Q: What does HSE06 give for BaCu2P4 (Fddd) (at the lattice parameters of BaAu2P4)?
A: The average nearest-neighbor distance ⟨d_NN⟩ is 2.404 angstrom and the Cu-site bond length averaged over the 2 nearest neighbours is 2.286 angstrom.

Q: What does LDA give for InB4N5 (Imm2) (remark: doubtful: it includes the strain energy of another functional's geometry)?
A: The ΔH_f is -0.9 eV/atom.

Q: What does PBEsol give for ScNi4Al (Cmmm) (remark: without LO-TO splitting)?
A: The highest optical phonon frequency at Γ is 459 cm^-1.

Task: estimate the PBEsol result for Ag2Al2SSe3 (C2) (remark: doubtful).
Answer: ⟨ε_∞⟩ 7.074 and direction-averaged n(0) 2.660

Q: What does HSE06 give for TiNbAlC (P-3m1)?
A: The density of states within about 0.2 eV of the Fermi energy is 0.226 states/eV per atom.

Task: estimate the LDA result for TlInCl4Br2 (P1) (remark: doubtful: it includes the strain energy of another functional's geometry).
Answer: mixing energy relative to TlCl2Br and InCl2Br in the Cm structure 0.284 meV atom⁻¹

Task: estimate the vdW-DF-cx result for MoNi2Zn (P4/mmm).
Answer: ΔH_f -0.2 eV/atom

Task: estimate the r2SCAN result for W3Zn2CdAl6 (Fmmm).
Answer: atomic volume 15 Å^3/atom

Task: estimate the r2SCAN result for monoclinic YNbO4.
Answer: E − E(I41/a) -3.15 meV atom⁻¹

Task: estimate the r2SCAN result for BeMg3Te4 (Cm).
Answer: static dielectric constant ε_0 8

Task: estimate the LC-ωPBE result for NaSe (C2/m) (at the lattice parameters of NaS).
Answer: theoretical VBM–CBM gap 6.8 eV

Task: estimate the r2SCAN+SOC result for MgHgZn2Se4 (P-4m2) ((001) plane strained biaxially by -4.5%, remaining dimensions unchanged).
Answer: E_strain 43.09 meV atom⁻¹ and direction-averaged in-plane stress σ_ip (positive for tension) -6.728 GPa

Q: What does HSE06 give for ZnPb3S3Se (R3m)?
A: The theoretical VBM–CBM gap is 0.6 eV.

Q: What does PBEsol0 give for KIrSe2 (P-3m1)?
A: The theoretical VBM–CBM gap is 2.7 eV.

Q: What does SevenNet-l3i5 (machine-learned potential) give for MgInGaO4 (R3m)?
A: The atomic volume is 12 Å^3/atom.

Q: What does PBEsol give for MoAg2 (R-3m)?
A: The elastic Debye temperature θ_D is 238.6 K.

Task: estimate the rVV10 result for Mg2Ti2Au2AgZn (P-4m2).
Answer: density of states within about 0.2 eV of the Fermi energy 0.447 states/eV per atom

Task: estimate the GW (G0W0 from HSE06) result for Tl3TeBr (C2/m) ((100) plane strained biaxially by +3%).
Answer: theoretical VBM–CBM gap 1.0 eV

Task: estimate the MACE-MPA-0 (machine-learned potential) result for Co4Al3Ge (P4/mmm) ((001) plane strained biaxially by -3%, remaining dimensions unchanged) (remark: without LO-TO splitting).
Answer: highest optical phonon frequency at Γ 428 cm^-1

Task: estimate the PBEsol result for CaRuPtSi2 (I-4m2).
Answer: density of states within about 0.2 eV of the Fermi energy 0.315 states/eV per atom, Voigt–Reuss–Hill shear modulus 87.12 GPa, polycrystalline Young's modulus (Hill) 216.9 GPa, second-order elastic constant C11 264.4 GPa, second-order elastic constant C12 111.1 GPa and second-order elastic constant C13 77.60 GPa

Q: What does HSE06 give for CsTlY2Se4 (P-6m2)?
A: The theoretical lowest direct band-gap energy E_dir is 3.071 eV and the directionally averaged hole effective mass (harmonic mean) is 0.665 m_e.

Q: What does PBEsol give for infinite-layer SrCuO2 (P4/mmm)?
A: The bulk elastic modulus is 123 GPa.

Q: What does r2SCAN give for Mo2CuAl9 (P312)?
A: The density of states within about 0.4 eV of the Fermi energy is 0.452 states/eV per atom.

Q: What does PBEsol give for VCo3Si4 (R3)?
A: The atomic volume is 11 Å^3/atom.

Task: estimate the vdW-DF-cx result for Pd2InGa (P4/mmm) (remark: doubtful).
Answer: density of states within about 0.2 eV of the Fermi energy 0.415 states/eV per atom and average Fermi velocity 6.867 10⁵ m/s

Q: What does PBEsol give for Hf3TiRh4As4 (P-43m) (remark: doubtful)?
A: The ⟨ε_∞⟩ is 17.92 and the direction-averaged n(0) is 4.233.

Task: estimate the r2SCAN result for CsYHgBr6 (P312) (pressure: 3 GPa).
Answer: volume change -17.21 %

Task: estimate the r2SCAN result for Mn6N (P-31m) (+0.8% biaxial strain in the (0001) plane).
Answer: (0001) out-of-plane strain -0.678 %

Task: estimate the HSE06 result for Sr3W2O9 (R-3m).
Answer: theoretical VBM–CBM gap 4.1 eV

Task: estimate the HSE06 result for WAs2 (C2/m).
Answer: lowest optical-branch frequency at the BZ center (negative for an imaginary mode) 123.4 cm^-1

Q: What does BEEF-vdW give for Ta2ZnAl (Amm2) (+3% biaxial strain in the (001) plane)?
A: The atomic volume is 17 Å^3/atom.

Task: estimate the vdW-DF3-opt2 result for K2GaBiO4 (P2/m).
Answer: CBM effective mass 0.60 m_e